Simulation summary

At the r²SCAN level, triclinic Tl2GeS3 in P-1, no. 2 shows a B_0 of 17 GPa.
At the GGA-PBEsol level, hexagonal V2InC in P63/mmc, no. 194 shows a shear modulus μ of 115 GPa and a Young's modulus of 282 GPa.
At the r²SCAN level, rhombohedral Sc2CdO in R-3m, no. 166 shows a shear modulus μ of 56 GPa and a Young's modulus of 142 GPa.
According to r2SCAN+rVV10, the (110) face of chalcopyrite BeSnAs2 has a depth of the conduction band minimum below the vacuum level in semilocal DFT of 4.24 eV and a semi-local DFT ionization potential (IP) of 5.11 eV.